At the r²SCAN, with a whole hole level, Sr6Mn2Fe2O13 (strontium manganese iron oxide) [P4/mmm] (element: O, hole: whole) shows an energy of the first inflection in the oxygen K-edge XANES in the full core-hole (FCH) approximation of 529.0 eV, a position of the lowest-energy peak in the oxygen K-edge X-ray absorption spectrum calculated with a full 1s core hole of 529.6 eV, a cross-section σ at the first oxygen K-edge NEXAFS peak with a full 1s hole of 0.528 Mb and an energy of the strongest O K-edge peak (full core hole) of 535.9 eV.
At the r²SCAN, with a whole hole level, BeRh2O4 (beryllium rhodium oxide) [Pnma] (element: O, hole: whole) shows an energy of the first inflection in the oxygen K-edge XANES in the full core-hole (FCH) approximation of 531.3 eV, a position of the lowest-energy peak in the oxygen K-edge X-ray absorption spectrum calculated with a full 1s core hole of 531.8 eV, a cross-section σ at the first oxygen K-edge NEXAFS peak with a full 1s hole of 1.555 Mb and an energy of the strongest O K-edge peak (full core hole) of 531.8 eV.